Calculated properties

cubic perovskite cesium strontium fluoride; WC (remark: doubtful); directional harmonic mean hole mass ⟨1/m_h*⟩⁻¹ 1.531 m_0
Cd₃Be₃S₅Se (P3m1), +2% uniaxial strain along [0001]; DFT-r2SCAN; directional harmonic mean hole mass ⟨1/m_h*⟩⁻¹ 0.614 m_0; strain energy 3.108 meV/atom; uniaxial stress (tension positive) 2.628 GPa